Task: estimate the r²SCAN+rVV10 result for Si(100)-(2×1), with one Cl on each dimer atom, after replacing 3.4 Cl per nm² by F (1.18 nm² cell) (remark: this method missed its lab check on level shifts).
Answer: shift of the vacuum level from the unmodified surface (against the potential deep in the slab) 0.22 eV

Task: estimate the rev-vdW-DF2//r²SCAN+rVV10 result for hydroxylated monoclinic HfO2(-111), with 2.3 terminal OH and 2.3 bridging OH per nm², after adsorbing 1.5 HF per nm² (1.31 nm² cell).
Answer: shift of the vacuum level from the unmodified surface (against the potential deep in the slab) -0.29 eV